Crystal & Symmetry & Functional & Result \\
\hline
Ir4PdY5 & P4/mmm & r²SCAN & distance between the nearest yttrium and iridium atoms 2.93 Å; distance between the nearest yttrium and palladium atoms 3.04 Å \\
Sc4Pt5Ag & P4/mmm & r²SCAN & distance between the nearest scandium and platinum atoms 2.74 Å; distance between the nearest scandium and silver atoms 2.81 Å \\
K4(CO3)2·3H2O & C2/c & r²SCAN+rVV10 & distance between the nearest hydrogen and oxygen atoms 0.99 Å; distance between the nearest carbon and oxygen atoms 1.28 Å; distance between the nearest potassium and oxygen atoms 2.69 Å \\
Y3In2Ga2 & C2/m & r²SCAN & dNN(Ga–Ga) 2.46 Å; distance between the nearest indium and gallium atoms 2.70 Å; distance between the nearest yttrium and gallium atoms 3.03 Å \\
NaRbS4W & P21/m & r²SCAN+rVV10 & distance between the nearest tungsten and sulfur atoms 2.18 Å; distance between the nearest sodium and sulfur atoms 2.89 Å; distance between the nearest rubidium and sulfur atoms 3.28 Å \\
Au2CaScSi2 & P-6m2 & r²SCAN & distance between the nearest gold and silicon atoms 2.51 Å; distance between the nearest scandium and silicon atoms 2.84 Å; distance between the nearest calcium and gold atoms 3.11 Å \\
BaGe2Rh2 & I4/mmm & r²SCAN & distance between the nearest rhodium and germanium atoms 2.43 Å; distance between the nearest barium and germanium atoms 3.47 Å \\
Ca2AuZn4Ga3 & P-4m2 & r²SCAN & distance between the nearest zinc and gallium atoms 2.45 Å; distance between the nearest gold and zinc atoms 2.58 Å; distance between the nearest calcium and zinc atoms 3.20 Å \\